- half-Heusler TaCoSb, neutral Co on the Ta site (Co_Ta), 24-atom cell: DFT (PBE) density of states N(E) averaged over approximately E_F ± 0.4 eV 0.792 states/eV per atom, spin polarization around the Fermi energy -20.17 %, net spin magnetization integrated over the cell 1.341 μB, maximum local spin moment 1.196 μB
- PaN (Fm-3m), neutral N vacancy, 32-atom cell: r2SCAN meta-GGA density of states N(E) averaged over approximately E_F ± 0.4 eV 0.780 states/eV per atom
- W3Mo2N5 (Cm), neutral Mo vacancy (site 1 of 2), 30-atom cell: DFT (PBEsol) density of states N(E) averaged over approximately E_F ± 0.4 eV 0.440 states/eV per atom
- TiHfCN (I-4m2), Mo-on-Ti substitution (Mo_Ti), 1 in 8: DFT (PBEsol) density of states N(E) averaged over approximately E_F ± 0.4 eV 0.279 states/eV per atom
- CoPtSi4 (R-3m), Ga-on-Pt substitution (Ga_Pt), 14.3% Ga: r²SCAN+rVV10 density of states N(E) averaged over approximately E_F ± 0.4 eV 0.202 states/eV per atom
- HfZr2TiN4 (P4/mmm): r2SCAN meta-GGA density of states N(E) averaged over approximately E_F ± 0.4 eV 0.371 states/eV per atom
- MnB2 (P6/mmm), Fe substituting for Mn, 1 in 8: DFT (PBE) density of states N(E) averaged over approximately E_F ± 0.4 eV 0.264 states/eV per atom, spin polarization around the Fermi energy 18.47 %, net spin magnetization integrated over the cell 0.822 μB, maximum local spin moment 2.522 μB
- ordered Mg0.75Cd0.25Cu2 (P-4m2), neutral missing Mg atom (V_Mg) (next to 12 Cu and 4 Mg), 24-atom cell: LAK density of states N(E) averaged over approximately E_F ± 0.4 eV 0.347 states/eV per atom
- MnP-type PdSn (0 1 0) surface, 3.9 Å film: DFT (PBE) density of states N(E) averaged over approximately E_F ± 0.4 eV 0.477 states/eV per atom
- ordered Bi2Se0.5S0.5 (P-3m1): r²SCAN+D3(BJ) density of states N(E) averaged over approximately E_F ± 0.4 eV 0.403 states/eV per atom
- cubic TaC, neutral missing C atom (V_C), 32-atom cell: r2SCAN meta-GGA density of states N(E) averaged over approximately E_F ± 0.4 eV 0.305 states/eV per atom
- NbMo2 (Fmmm), Ta substituting for Nb, 25% Ta: DFT (PBEsol) density of states N(E) averaged over approximately E_F ± 0.4 eV 0.613 states/eV per atom
- Fe7Pd (Im-3m): WC density of states N(E) averaged over approximately E_F ± 0.4 eV 0.902 states/eV per atom, spin polarization around the Fermi energy -25.15 %, maximum local spin moment 2.619 μB
- Ta2W3Mo2 (Fmm2): WC density of states N(E) averaged over approximately E_F ± 0.4 eV 0.517 states/eV per atom
- HfNi2Si2 (I4/mmm), Co-on-Ni substitution (Co_Ni), 1 in 10: DFT (PBEsol) density of states N(E) averaged over approximately E_F ± 0.4 eV 0.557 states/eV per atom
- ordered Sn0.125Ge0.625Si0.25 (P3m1), As-on-Sn substitution (As_Sn), 1 in 4: r2SCAN meta-GGA density of states N(E) averaged over approximately E_F ± 0.4 eV 0.117 states/eV per atom
- TiTaCN (R3m): r²SCAN+SOC density of states N(E) averaged over approximately E_F ± 0.4 eV 0.318 states/eV per atom
- In2GaAs2Sb (P-3m1), neutral Sb vacancy, under -0.8% of biaxial strain in the (0001) plane (on the ordered crystal's own axes), 24-atom cell: DFT (PBE) density of states N(E) averaged over approximately E_F ± 0.4 eV 0.441 states/eV per atom
- TaIrCo2 (P4/mmm), Ti substituting for Ta, 12.5% Ti: WC density of states N(E) averaged over approximately E_F ± 0.4 eV 0.871 states/eV per atom
- NbWS4 (P-6m2), neutral H interstitial (H_i), 24-atom cell: PBE+D3(BJ) density of states N(E) averaged over approximately E_F ± 0.4 eV 0.270 states/eV per atom
- Y2C2IBr, two-dimensional crystal: DFT (PBE) density of states N(E) averaged over approximately E_F ± 0.4 eV 0.239 states/eV per atom
- TaMoSSe3 (P3m1): DFT (PBEsol) density of states N(E) averaged over approximately E_F ± 0.4 eV 0.358 states/eV per atom
- Ti5Ge3 (P63/mcm): DFT-LDA density of states N(E) averaged over approximately E_F ± 0.4 eV 0.695 states/eV per atom
- Ni3Cu3Sn2 (P-6m2), Co-on-Cu substitution (Co_Cu), 11.1% Co: DFT (PBEsol) density of states N(E) averaged over approximately E_F ± 0.4 eV 0.584 states/eV per atom, spin polarization around the Fermi energy -1.15 %
- TaWMoAs3 (Pm): DFT (PBEsol) density of states N(E) averaged over approximately E_F ± 0.4 eV 0.462 states/eV per atom
- NbMoN2 (P-6m2), Ti substituting for Mo, 1 in 9: r²SCAN+rVV10 density of states N(E) averaged over approximately E_F ± 0.4 eV 0.414 states/eV per atom
- Mo3ReS8 (Imm2), neutral missing S atom (V_S) (site 4 of 4), 24-atom cell: PBE+D3(BJ) density of states N(E) averaged over approximately E_F ± 0.4 eV 0.192 states/eV per atom
- TaMoSe4 (Cm): rVV10 density of states N(E) averaged over approximately E_F ± 0.4 eV 0.577 states/eV per atom
- TiVGeSi3 (C2): DFT (PBEsol) density of states N(E) averaged over approximately E_F ± 0.4 eV 0.367 states/eV per atom
- ScTiN2 (Pmmn): DFT (PBEsol) density of states N(E) averaged over approximately E_F ± 0.4 eV 0.300 states/eV per atom
- Zr2AlAsTe2 (P-4m2): rSCAN density of states N(E) averaged over approximately E_F ± 0.4 eV 0.200 states/eV per atom
- TiMoS2Se2 (P3m1): r²SCAN+rVV10 (remark: doubtful) density of states N(E) averaged over approximately E_F ± 0.4 eV 0.195 states/eV per atom